r2SCAN run on Ga₆Cu₈Ni (space group R3̄) finished: density of states N(E) averaged over approximately EF ± 0.4 eV = 0.301 states/eV per atom
optB88-vdW run on Hf₃Sb (space group P1) finished: density of states N(E) averaged over approximately EF ± 0.4 eV = 0.654 states/eV per atom
PBEsol run on HfZr3TiN5 (space group I4mm), O substituting for N (next to 1 Hf, 1 Ti and 4 Zr), 20% O finished: density of states N(E) averaged over approximately EF ± 0.4 eV = 0.375 states/eV per atom
PBEsol run on Ir2RhGa6 (space group P-3m1), Cd substituting for Ga (next to 4 Ir), 1 in 24 finished: density of states N(E) averaged over approximately EF ± 0.4 eV = 0.415 states/eV per atom
vdW-DF-cx run on Al₆Cu₆Ti (space group C2/m), neutral C interstitial, supercell of 26 atoms finished: density of states N(E) averaged over approximately EF ± 0.4 eV = 0.309 states/eV per atom
rVV10 run on Pt₂TaSe₆ (space group P3̄m1), substitutional vanadium impurity at the Ta site, 1 out of 4 finished: density of states N(E) averaged over approximately EF ± 0.4 eV = 0.304 states/eV per atom, near-EF spin polarization = 15.38 %, total spin magnetic moment of the cell = 2.791 μB, largest local magnetic moment (spin contribution) = 2.043 μB
r2SCAN run on CuPd₄ (space group Fmmm) finished: density of states N(E) averaged over approximately EF ± 0.4 eV = 1.367 states/eV per atom, Voigt–Reuss–Hill shear modulus = 44.57 GPa, Hill-averaged Young's modulus = 123.5 GPa, isotropic Poisson ratio (VRH) = 0.386, aggregate compressional wave velocity VP = 4.589 km s⁻¹, transverse sound velocity vt of the polycrystalline aggregate = 1.978 km s⁻¹
PBEsol run on Zn₆Ag₅Au (space group P1̄), neutral vacancy on the Zn sublattice (12-fold site), supercell of 24 atoms (remark: doubtful: the k-mesh, or the interpolation on it, may be too coarse) finished: density of states N(E) averaged over approximately EF ± 0.4 eV = 0.271 states/eV per atom
SG4 run on Zn₂Au₂Pt₃Pd (space group I4mm) finished: density of states N(E) averaged over approximately EF ± 0.4 eV = 0.421 states/eV per atom
HISS run on Al₂Cu₂Ca (space group I4/mmm) finished: density of states N(E) averaged over approximately EF ± 0.4 eV = 0.373 states/eV per atom
AM05 run on TiNb₂Ta₃C₆ (space group P1̄) finished: density of states N(E) averaged over approximately EF ± 0.4 eV = 0.336 states/eV per atom
optB86b-vdW run on AuV₈Ta₃ (space group P3m1) finished: density of states N(E) averaged over approximately EF ± 0.4 eV = 1.046 states/eV per atom
vdW-DF-cx run on Au₃InSbBi (space group P2₁/m), neutral vacancy on the Bi sublattice, supercell of 24 atoms finished: density of states N(E) averaged over approximately EF ± 0.4 eV = 0.411 states/eV per atom
r2SCAN+SOC run on Hf4RhCu (space group P4/mmm), neutral Rh-on-Hf antisite (next to 9 Hf and 4 Rh), 24-atom cell finished: density of states N(E) averaged over approximately EF ± 0.4 eV = 0.702 states/eV per atom
HSE03 run on Zn₄Y₃Sr (space group P4/mmm), neutral antisite Sr on the Y sublattice (site 1 of 3), supercell of 32 atoms finished: density of states N(E) averaged over approximately EF ± 0.4 eV = 0.636 states/eV per atom
HSE03 run on ZnCuAgY₃Mg₃ (space group P3), substitutional Sn impurity at the Zn site, 1 out of 6 finished: density of states N(E) averaged over approximately EF ± 0.4 eV = 0.700 states/eV per atom
HSE06 run on CuPdRhTi (space group Pmmm), substitutional Zr impurity at the Ti site, 1 out of 8 finished: density of states N(E) averaged over approximately EF ± 0.4 eV = 0.237 states/eV per atom
rMS-RPBEl run on Cu3Au-type Mn₃Ge, substitutional Cu impurity at the Ge site, 1 out of 8 finished: density of states N(E) averaged over approximately EF ± 0.4 eV = 0.926 states/eV per atom, near-EF spin polarization = -28.61 %, total spin magnetic moment of the cell = 73.02 μB, largest local magnetic moment (spin contribution) = 3.113 μB
LAK run on Pb₂Nb (space group Fddd) finished: density of states N(E) averaged over approximately EF ± 0.4 eV = 0.517 states/eV per atom
HSE06 run on Ni₄MgCa₂Sb₃ (space group P4̄m2), neutral vacancy on the Sb sublattice (5-fold site), supercell of 30 atoms finished: density of states N(E) averaged over approximately EF ± 0.4 eV = 0.425 states/eV per atom
HSE03 run on Ti₅Ge₃ (space group P6₃/mcm) finished: density of states N(E) averaged over approximately EF ± 0.4 eV = 0.493 states/eV per atom
PBEsol run on Ni₄Pt₂Co (space group P1̄) finished: density of states N(E) averaged over approximately EF ± 0.4 eV = 1.374 states/eV per atom, near-EF spin polarization = -58.79 %, largest local magnetic moment (spin contribution) = 1.850 μB
optB88-vdW run on Ga₄Ru₄Ca₃ (space group I4̄3m), neutral antisite Ca on the Ru sublattice, supercell of 33 atoms finished: density of states N(E) averaged over approximately EF ± 0.4 eV = 0.616 states/eV per atom
rev-vdW-DF2 run on Al₄Ru₆MoCr (space group Amm2) finished: density of states N(E) averaged over approximately EF ± 0.4 eV = 0.520 states/eV per atom, near-EF spin polarization = 31.88 %, largest local magnetic moment (spin contribution) = 1.531 μB